PBEsol predicts that randomly placed S atoms on Al sites in NiAl (Pm-3m) (11.8 per 100 lattice sites, or 24% of the Al sites) (remark: the lattice partly rebuilt itself on relaxing; not fully relaxed) has a density of states at the Fermi level of 0.38 states/(eV atom).
PBEsol on rescaled r2SCAN geometries gives a freestanding 2.93 nm thick membrane with (001) surface orientation, made of tantalum arsenide (I41md, no. 109) (20 atomic layers thick, inequivalent surfaces, Ta termination on top) a density of states at the Fermi level of 0.277 states/(eV atom).
PBEsol gives Al lattice sites left vacant at random in YAl (Cmcm, no. 63) (concentration 12% on the aluminum sublattice, 6.2 per 100 sites overall) (remark: even the perfect host changes shape in PBEsol, so it may not keep this structure; many defects may have changed form on relaxing; a cell changed shape, which a film might not allow; not fully relaxed) a density of states at the Fermi level of 0.98 states/(eV atom).
r2SCAN on PBEsol geometries predicts that platinum atoms randomly occupying copper lattice sites in copper dialuminide (I4/mcm, no. 140) (concentration 36% on the copper sublattice, 11.9 per 100 sites overall) has a density of states at the Fermi level of 0.34 states/(eV atom).